Calculated properties

1. monoclinic HfO2 (P21/c), Sn on Hf's site next to Sr on Hf's site, charge -1, spin 1/2, about C1 symmetry, nucleus: Sr with 7 O at 2.27 to 2.52 Å, part of the defect, 4.45 Å from the atom with the most spin: HSE06 hybrid DFT (remark: this charge is never the stable one; the sign means little, as η is near 1) electric quadrupole coupling constant of strontium-87 80.0 MHz, ηQ 0.96
2. clean, OH-free siloxane surface of α-quartz SiO₂(0001), reaction N2H4 → NHNH2* + H* (dissociative adsorption), lateral cell size 1.44 nm²: HSE06-D3(BJ)//r2SCAN+rVV10 (remark: one edge is a state of the slab's back) calculated E_LUMO − E_HOMO of the thin slab before the step (surface states counted) 7.71 eV, slab HOMO energy vs. vacuum before reaction -9.71 eV, energy of the slab's lowest unoccupied state relative to the vacuum level before reaction -2.00 eV